DFT results

With PET-OMat-S (machine-learned potential), we obtain for MgIrSb (F-43m) an E_f of -0.4 eV/atom.
Calculations on IrCoSi2 (P21) with rSCAN (remark: doubtful: it includes the strain energy of another functional's geometry) yield an E_f of -0.5 eV/atom.
With PET-OMat-S (machine-learned potential), we obtain for TaNb3Pt (Cm) an E_f of -0.2 eV/atom.
Calculations on BaZrSe3 (Cmmm) with r2SCAN+D3(BJ) yield an E_f of -1.9 eV/atom.
With hybrid DFT (HSE06), we obtain for Ti2RhPdGa2 (P-6m2) (remark: doubtful: it includes the strain energy of another functional's geometry) an E_f of -0.8 eV/atom.
With DFT (r2SCAN), we obtain for Y2Sc2InN5 (Immm) an E_f of -1.6 eV/atom.
Calculations on SnCuGe (F-43m) with DFT-PBEsol yield an E_f of 0.1 eV/atom.
Calculations on SrAsH (R3m) with DFT-PBEsol yield an E_f of -0.7 eV/atom.
Calculations on CsTlIn2I4 (P2/m) with LAK (remark: doubtful: it includes the strain energy of another functional's geometry) yield an E_f of -1.1 eV/atom.
With r2SCAN+rVV10, we obtain for Zn2GeO4 (Pbam) an E_f of -1.7 eV/atom.
Calculations on TiPdTe4 (P-3m1) with rSCAN yield an E_f of -0.5 eV/atom.
With hybrid DFT (HSE06), we obtain for SrSn2 (P-3m1) an E_f of -0.5 eV/atom.